Simulation summary

Formula	Space group	Case	Functional	Remark	¹³⁹La Fermi contact hyperfine coupling [MHz]	Anisotropic HF constant b of ¹³⁹La (defined by A∥ = a + 2b) [MHz]
hexagonal La2O3	P-3m1	Sr on La's site next to a vacancy of O, charge 0, spin 1/2, on the O site with 6 La at a mean 2.73 Å, about Cs symmetry, nucleus: La with 7 O at 2.35 to 2.73 Å, 3.82 Å from the atom with the most spin, mean of 2 alike	DD-PBE0 on HSE06 geometries	the isotropic part lacks core polarization	11.2	0.19